First-principles data

* interstitial molecular O₂ in amorphous In-Ga-Zn-O with In:Ga:Zn of 1:2:1, at a site next to a void, relaxing in charge state 0 to triplet O₂ with one O–Zn bond of 2.37 Å and the other O not bonded to any metal, Fermi level at the CBM, relative to O₂ gas: HISS (remark: a learned potential made the glass; not checked against measurements, and a related check on crystals missed; without dispersion; one site in one model; includes a lasting rearrangement of the glass) energy required to form the defect in charge state 0 1.04 eV, energy required to form the defect in charge state -1 -0.06 eV, energy required to form the defect in charge state -2 -1.22 eV
* gaseous Re(OH)3, name: trihydroxorhenium: ωB97X-D3(BJ) zero-point energy 1.106 eV, lowest harmonic vibrational wavenumber 180 1/cm, highest harmonic frequency ω_max 3806 1/cm
* gas-phase ligand exchange Pt(MeCp)(CH3)3 + SiH2Cl2 → PtH(MeCp)(CH3)2 + SiHCl2CH3: ωB97X-D3(BJ) length of the new platinum–hydrogen bond in the first reaction product 1.54 angstrom, Mayer bond index for the Pt-H bond formed in the first product 0.87, Hirshfeld charge of Pt in the first product 0.41 e, Si–C internuclear separation for the new bond in the second-listed product 1.85 angstrom, Mayer bond order of the new Si-C bond in the second product 1.15, Hirshfeld charge on Si in the second product 0.36 e
* H₂/Ir(111): rev-vdW-DF2 d(H–H) in the adsorbate 0.75 angstrom
* clean (110) surface of molybdenum, reaction [C2H5O]* + Mo(NtBu)2(NMe2)2 → NMe2* + [C2H5O]Mo(NtBu)2(NMe2) (Mo(NtBu)2(NMe2)2 = bis(tert-butylimido)bis(dimethylamido)molybdenum) at a full inhibitor layer of ethanol (bound by EtOH → C2H5O* + ½ H2; 5.9 per nm²), in-plane cell area 1.54 nm²: rev-vdW-DF2//r²SCAN+rVV10 (remark: not checked against measurements; the separated products may be too high) ΔE_rxn (separated reactants → separated products) 1.27 eV
* Al₈Mo₃ (space group C2/m, monoclinic), 0.2 at.% excess Al, monoclinic angle β = 101°: r²SCAN + dilute-defect thermodynamics (remark: this method missed its lab check on diffusion in compounds; a lower path may exist; uses lower magnetic states in which it wasn't relaxed) effective activation energy of Mo vacancy diffusion along the c axis at 300 °C (formation + migration) 4.86 eV, Q_eff ∥ c (300 °C, Al antisite-vacancy pair, formation + migration) 5.66 eV, effective activation energy for divacancy-mediated diffusion along the c axis at 300 °C (formation + migration) 5.94 eV
* the reaction OH* → H* + O* on Sc/Si-terminated ScSi(010) (axes c < a < b): rev-vdW-DF2 (remark: this method missed its lab check; the program warned about an electronic state) E_a from the adsorbed reactant 1.21 eV
* the aqueous oxidation of the Si-Si bond of SiH2(OH)-SiH2CH3 (a cluster model of carbon-doped silicon) by H2O2, 3 further explicit waters, etchant at 1 mol/L, multistep oxidation: ωB97M-V/SMD//B3LYP-D4 (remark: this method missed its lab check) ΔE_el(separated reactants → reactant complex) -32.2 kJ/mol, electronic energy of the first transition state (Si–O bond formation with 2 hydrogen transfers) with respect to the isolated reactants 36.6 kJ/mol, E_el(adduct intermediate) − E_el(separated reactants) 27.3 kJ/mol, electronic energy of the second transition state relative to the separated reactants (Si-O forms, Si-Si breaks, O-O breaks and H transfer) 53.6 kJ/mol, relative electronic energy of the product complex (separated reactants set to zero) -591.5 kJ/mol
* Cl–H bond scission of HCl* to Cl* + H* over the Al/Ni termination of NiAl(110): RPBE//rev-vdW-DF2 E_a from the adsorbed reactant 0.31 eV, transition-state energy relative to the gas-phase reactant 0.31 eV
* unsupported 8-cation-layer Hf₀.₅Zr₀.₅O₂ (100) slab cleaved from the tetragonal P42/nmc phase, orientation referred to a 3.6 Å × 3.6 Å × 5.2 Å cell, cation planes alternately Hf and Zr, 3 surface O per 37 Å² on each face replaced with 2 F apiece: PBEsol on r²SCAN+rVV10 geometries (remark: not checked against measurements; it may have no barrier to the lower form; only metastable) surface energy per unit area (mean of both faces, relative to the crystal and free HF and H2O at 0 K) -0.73 J/m², energy measured from bulk monoclinic (P21/c) and reservoirs of free HF and H₂O at 0 K -104.9 meV per cation, absolute value of the vacuum-level discontinuity across the film 0.60 eV
* elemental tantalum (Ta) (space group Im3̄m, cubic), Ag_Ta: r²SCAN + defect scattering theory residual resistivity per atomic percent in the dilute limit 4.15 μΩ cm per at.%
* non-crystalline In–Ga–Zn oxide with [In]:[Ga]:[Zn] = 2:1:2, In atom (bonded to 6 O; 2.96 Å from the defect) at an O vacancy holding two H (charge +2; as one H on metal and a hydroxyl; the missing O was bonded to 2 In, 1 Ga and 1 Zn; nearest metals Zn at 1.9 Å, In at 2.2 Å, Ga at 2.4 Å, In at 2.6 Å and Zn at 3.2 Å): r²SCAN (remark: not checked against measurements; a learned potential made the glass; without the cell's charged background, about 0.2 eV higher per unit of positive charge; with the core hole its sign may differ) In 1s XPS binding energy shift (initial-state approximation) referenced to the mean of all In sites in the defect-free film -0.46 eV, initial-state In 1s core-level binding energy shift relative to the same atom in the defect-free structure -0.06 eV
* nickel (Ni) (space group Fm3̄m, cubic), adsorbed S* on the (111) facet, hcp-hollow S, 3-fold coordinated by terrace Ni in the middle of a terrace 12.0 Å across, non-reconstructed (557) slab with close-packed A-type edges (square microfacets), 7.3 Å of step per S atom: r²SCAN+rVV10 on rescaled PBEsol geometries S magnetic moment 0.1 μB
* AlSc (space group Pm3̄m, cubic), F bound to the Al vacancy: r²SCAN (remark: not checked against measurements) log₁₀ c_v for 50% F trapping at 100 °C (c_v in vacancies per host atom) -18.7, log₁₀ c_v for 50% F trapping at 400 °C (c_v in vacancies per host atom) -10.5, log₁₀ c_v for 50% F trapping at 800 °C (c_v in vacancies per host atom) -6.7
* Σ67(337)[11̄0] symmetric tilt grain boundary of fcc Ag: r²SCAN (remark: not checked against measurements; a lower structure may exist; the work of separation may be too high; may not be converged; may depend on the cell's size) work of separation (W_sep) 1.74 J/m²
* gaseous Ge(allyl)2⁺, doublet, cation of: bis(allyl)germanium: ωB97X-D3(BJ) Hirshfeld charge on Ge 0.44 e, least positive Hirshfeld charge on one allyl ligand 0.28 e, most positive Hirshfeld charge on one allyl ligand 0.29 e, Hirshfeld spin population on the Ge atom 0.42, lowest Hirshfeld spin population on one allyl ligand 0.14, highest Hirshfeld spin population on one allyl ligand 0.44